Calculated properties

- Bi3SbTe6 in R-3m, interstitial Cr, an ordered alloy: r2SCAN+rVV10 with HSE06 band edges (remark: a lower state may be missing; a further charge may be stable; this method missed its lab check) lowest stable charge 0.00 e
- TaC (tantalum(IV) carbide) in Fm-3m, free-standing 0.64 nm thick (111) film, 5 atomic layers, both faces Ta-terminated, 300 K, current along [1-21]: PBEsol on rescaled r2SCAN geometries (remark: not checked against measurements) ballistic conductance per width 8.14 G₀/nm, ballistic conductance per cross-sectional area 0.984 ×10¹⁵ S/m², ratio to the bulk's ballistic conductance per area 0.882, ratio to the bulk's conductivity (at the same constant relaxation time) 0.392
- a-InGaO (In:Ga = 1:5), Ga atom (bonded to 4 O; 3.55 Å from the defect) at an O vacancy holding one H (charge -1; as H on metal; the missing O was bonded to 1 In and 2 Ga; nearest metals Ga at 1.3 Å, Ga at 1.8 Å, In at 2.4 Å, Ga at 3.1 Å and Ga at 3.6 Å): r2SCAN (remark: such values missed their lab check; a learned potential made the glass; the structure isn't a minimum in HSE06; it may ionize in a larger cell; metals trap two of the electrons, and in HSE06 such forms are almost never as stable as charge +1) quadrupole coupling C_Q of ⁷¹Ga 21.0 MHz, field-gradient asymmetry η 0.55
- gaseous Pd(OH)(hfac), name: (hexafluoroacetylacetonato)(hydroxo)palladium: r2SCAN-D4//ωB97X-D3(BJ) (remark: not checked against measurements) vertical ionization energy 8.80 eV, adiabatic ionization energy 8.68 eV, vertical electron affinity 2.28 eV, adiabatic electron affinity 2.63 eV, anion vertical detachment energy 3.26 eV
- reaction H2O* → OH* + H* on Rh(111) precovered with 1.3 hfac per nm², 1.57 nm² cell, hfac: hexafluoroacetylacetonate: RPBE//rev-vdW-DF2 (remark: not checked against measurements) reaction energy (each species adsorbed separately) 0.55 eV
- missing oxygen atom with 2 added hydrogen atoms near the monolayer-MoS2/amorphous-SiO2 interface, 1.8 Å into the amorphous SiO2 from interface 1: HSE06+D3(BJ) (remark: one site in one model) net spin moment (charge state 0) 0.00 μB
- Si-Ge bond breaking by F⁻(aq) in SiGe modeled as a Si(OH)F2-GeH3 cluster, 3 further explicit waters, etchant at 1 mol/L, associative path: r2SCAN-D4/SMD//B3LYP-D4 (remark: this method missed its lab check; in ωB97M-V/SMD it lies below a neighboring minimum, so is no barrier from that side) Gibbs energy of the first transition state relative to the separated reactants (Si-F forms, 25 °C) 10.5 kJ/mol, Gibbs energy of the third transition state relative to the separated reactants (H transfer, 25 °C) 9.4 kJ/mol, Gibbs energy of the fourth transition state relative to the separated reactants (H transfer, 25 °C) 13.1 kJ/mol
- CH3CH(CH3)NC(CH2)NC(CH2)CH3 adsorbate on Al/Cu-terminated η2-CuAl(001) slab (axes b < c < a): optB88-vdW//rev-vdW-DF2 (remark: the same calculation in rev-vdW-DF2 missed its lab check) formation energy (against CH4(g), NH3(g) and H2(g)) 5.46 eV
- the reaction H2* → 2 H* on Al-terminated γ-TiAl(110) precovered with 7.3 I per nm², 1.37 nm² cell: harmonic transition-state theory on r2SCAN+rVV10//rev-vdW-DF2 (remark: the same calculation in rev-vdW-DF2 missed its lab check on clean surfaces' barriers; the surface itself rearranges; counts from the reactant's rearranged layer; the search may have missed a lower arrangement of the layer; may include a further rebuilding of the surface; the saddle is mainly another motion than the bond's breaking; the slab's lower magnetic state isn't used) log10 of the reaction probability per collision from the gas (300 °C, if the layer doesn't block it) -8.4
- InGaZnO4 (indium gallium zinc oxide) in P2/m, N replacing O complexed with an In vacancy defect, Ga and Zn ordered in rows, charge -1, spin 1/2, on the In site with 6 O at a mean 2.19 Å and the O site with 1 Ga and 3 In at a mean 2.15 Å, about C1 symmetry, nucleus: In with 5 O at 2.10 to 2.27 Å and 1 N at 2.23 Å, 2.23 Å from the atom with the most spin: HSE06 (remark: this charge is never the stable one; the isotropic part lacks core polarization) isotropic ¹¹⁵In hyperfine coupling a -126 MHz, axial ¹¹⁵In hyperfine coupling b (A∥ = a + 2b) 3.51 MHz
- a-InGaO (In:Ga = 1:2), O atom (bonded to 1 In and 2 Ga; 3.47 Å from the defect) at an O vacancy (charge +2; the missing O was bonded to 2 In and 1 Ga; nearest metals In at 2.1 Å, Ga at 2.2 Å, In at 2.5 Å, In at 2.9 Å and In at 3.1 Å): LAK on r2SCAN geometries (remark: such values missed their lab check; a learned potential made the glass; includes a lasting rearrangement of the glass) quadrupole coupling C_Q of ¹⁷O 5.84 MHz
- a-GaZnO (Ga:Zn = 2:1), Ga atom (bonded to 4 O; 3.51 Å from the defect) at an O vacancy (charge +2; the missing O was bonded to 2 Ga and 1 Zn; nearest metals Ga at 1.8 Å, Zn at 2.3 Å, Ga at 2.4 Å, Ga at 3.1 Å and Ga at 3.1 Å): r2SCAN (remark: such values missed their lab check; a learned potential made the glass) quadrupole coupling C_Q of ⁷¹Ga 26.8 MHz, field-gradient asymmetry η 0.66